Computed values

formula; system; functional; remark; molecular adsorption energy (negative if bound) [eV]
methylated a-SiO2 (SiOCH model) with 2.8 Si-CH3 and 1.4 OH per nm²; "(2,4-dimethylpentadienyl)(ethylcyclopentadienyl)ruthenium adsorbed on a full inhibitor layer of (dimethylamino)trimethylsilane (bound by SiMe3(NMe2) + H* → SiC3H9* + C2H7N; 0.7 per nm²), 1.45 nm² cell"; optB88-vdW//r²SCAN+rVV10; "not checked against measurements; one patch of a glass that a learned potential made; the slab may have a lower form"; -0.92
amorphous Al2O3 with 7.2×10¹⁴ OH/cm²; "isopropoxodimethylaluminium adsorbed on a full inhibitor layer of (dimethylamino)trimethylsilane (bound by SiMe3(NMe2) + H* → SiC3H9* + C2H7N; 2.7 per nm²), 1.11 nm² cell"; rev-vdW-DF2//r²SCAN+rVV10; "not checked against measurements; one patch of a glass that a learned potential made; the slab has a lower form"; -1.03
bare Ru(0001); "Hf(NO3)4 adsorbed on a full inhibitor layer of aniline (bound by aniline → C6H6N* + ½ H2; 1.9 per nm²), 1.57 nm² cell"; optB88-vdW//r²SCAN+rVV10; not checked against measurements; -3.26
NH2/NH3-terminated AlN(0001), with NH2 on 3/4 and NH3 on 1/4 of the topmost Al atoms; acetylacetone (enol) adsorbed, 1.00 nm² cell; optB88-vdW//r²SCAN+rVV10; "not checked against measurements; the polar slab has an unscreened field"; -0.71
clean Co(0001) surface; "HfCl4 adsorbed on a full inhibitor layer of butanal (bound by butanal → C4H7O* + ½ H2; 6.1 per nm²), less one molecule per cell,, 1.47 nm² cell"; optB88-vdW//r²SCAN+rVV10; "not checked against measurements; the reference layer relaxed to a lower form"; -0.31
clean W(110) surface; "HfCl4 adsorbed on a full inhibitor layer of butyl(dimethylamino)dimethylsilane (bound by SiMe2(nBu)(NMe2) → SiC8H20N* + ½ H2; 2.0 per nm²), less one molecule per cell,, 1.48 nm² cell"; optB88-vdW//r²SCAN+rVV10; "not checked against measurements; it binds more strongly between the inhibitors"; -0.71
amorphous Si3N4 with 4.3 NH2 and 4.3 NH per nm²; "(cyclopentadienyl)tris(dimethylamido)hafnium adsorbed on a full inhibitor layer of benzenethiol (bound by PhSH + NH2* → C6H5S* + NH3; 3.4 per nm²), less one molecule per cell,, 1.16 nm² cell"; r²SCAN+rVV10; "not checked against measurements; one patch of a glass that a learned potential made; the slab has a lower form"; -0.87
clean Cu(111) surface; MoOCl4 adsorbed, 0.88 nm² cell; optB88-vdW//r²SCAN+rVV10; not checked against measurements; -2.25
amorphous HfO2 with 6.7 OH per nm²; "bis(ethylcyclopentadienyl)ruthenium adsorbed on a full inhibitor layer of 3-hexyne (bound by hexyne + H* → C6H11*; 2.5 per nm²), less one molecule per cell,, 1.19 nm² cell"; r²SCAN+rVV10; "not checked against measurements; crowded by its periodic images; one patch of a glass that a learned potential made"; -0.99
bare Mo(110); "MoO2Cl2 adsorbed on a full inhibitor layer of (diethylamino)trimethylsilane (bound by SiMe3(NEt2) → C4H10N* + SiC3H9*; 1.3 per nm²), less one molecule per cell,, 1.54 nm² cell"; r²SCAN+rVV10; not checked against measurements; -4.85
amorphous TiO2 with 4.1 OH per nm²; "tetrakis(dimethylamido)hafnium adsorbed on a full inhibitor layer of trimethoxy(propyl)silane (bound by Si(nPr)(OMe)3 + H* → SiC5H13O2* + CH4O; 2.0 per nm²), less one molecule per cell,, 1.46 nm² cell"; rev-vdW-DF2//r²SCAN+rVV10; "not checked against measurements; one patch of a glass that a learned potential made"; -0.87
clean Pt(111) surface; "tetrakis(dimethylamido)hafnium adsorbed on a full inhibitor layer of aniline (bound by aniline → aniline*; 1.8 per nm²), less one molecule per cell,, 1.67 nm² cell"; optB88-vdW//r²SCAN+rVV10; not checked against measurements; -2.17